{"formula": "first intermediate in the cleavage of the Zr–O bond of the ZrO2 cluster model Zr(OH)3-OZr(OH)3 by HF2⁻ in water", "case": "3 further explicit waters, etchant at 1 mol/L, a path on which the metal first binds the new group; at this point: with the bond whole and a new group other than water on the metal", "xc": "B3LYP-D4/C-PCM", "entering group–reaction centre–leaving group bond angle [degrees]": 84}